When the β-Si3N4 (0001) surface (5.8-Å-thick slab) is calculated with HSE06@PBE, the EA is 3.35 eV. When Si3N4 (amorphous) is measured, the electron affinity is 2.1 eV.
When a (110) film of CsI (about 10 Å thick) is calculated with LDA, the ionization potential is 4.81 eV.
When the CoIrSi2 (001) surface (P21, #4) (4.6-Å-thick slab) is calculated with PBEsol, the surface energy σ is 1.79 J/m^2.
We ran LDA on an atomically thin sheet of 1T-HfSe2 (P-3m1, #164) (layer number N = 1) and found that its hole effective mass (harmonic mean over directions) is 0.165 m_e.
When P_As in ordered Rh2Sb0.5As0.5 (R-3m, #166) (doped with 25% phosphorus) is calculated with PBEsol, the cell parameter a is 4.100 Å, the lattice constant c is 20.14 Å, the mean distance between the dopant and its 8 nearest neighbours is 2.409 Å and the per-atom volume change ΔV/V0 is -1.120 %.
When the fcc Sr (001) surface (9.0-Å-thick slab) is calculated with RPBE (remark: doubtful: the k-mesh, or the interpolation on it, may be too coarse), the electron work function is 2.40 eV. Experimentally, Sr (Fm-3m) has a work function of 2.7 eV (photoelectric).
When the In (110) surface (Im-3m, #229) (10.5-Å-thick slab) is calculated with r2SCAN, the surface energy σ is 0.35 J/m^2. In experiments on In (I4/mmm), the mean surface energy is 0.63 J/m² (generally measured just below melting point).
We ran PET-OMat-S (machine-learned potential) on the FeCo (11-20) surface (R-3m, #166) (7.6-Å-thick slab) and found that its surface energy σ is 2.44 J/m^2.
We ran rVV10 on Ru_Os in Os2ThSi2 (I4/mmm, #139) (site fraction 1/10) and found that its D(E) averaged from about 0.4 eV below to about 0.4 eV above EF is 0.481 states/eV per atom.
When a neutral Bi-on-Te antisite (next to 3 Mn) in a sheet of MnBi2Te4 (under +0.8% of biaxial strain in its plane, 28-atom cell) is calculated with PBEsol, the vertical distance between the top and bottom atoms is 10.75 Å, the mean radial displacement of the defect's first coordination shell (positive outward) is 0.060 Å and the largest atomic shift in the host crystal is 0.062 Å.
We ran PBEsol on the MoTiSi4 (001) surface (P2/c, #13) (11.8-Å-thick slab) and found that its D(E) averaged from about 0.2 eV below to about 0.2 eV above EF is 0.472 states/eV per atom.
We ran PBEsol on CoMnGe2 (C2/m, #12) and found that its magnetic moment per atom is 0.18 Bohr magnetons per atom.
When an atomically thin sheet of SnZrS2Se2 (Pm, #6) (3 ML) is calculated with PBEsol (remark: doubtful), the electron work function is 6.04 eV.
When ordered Ti0.75Zr0.25O2 (P-42m, #111) is calculated with PBEsol, the highest zone-center phonon frequency of the computed cell is 769.8 cm-1.
We ran optB86b-vdW on ordered Ge0.75Si0.25 (P3m1, #156) (remark: doubtful: it includes the strain energy of another functional's geometry) and found that its formation energy per atom is 0.04 eV/atom.
We ran PBEsol on the Ni3PtFe2 (110) surface (P4/mmm, #123) (7.3-Å-thick slab) and found that its electron work function is 4.89 eV.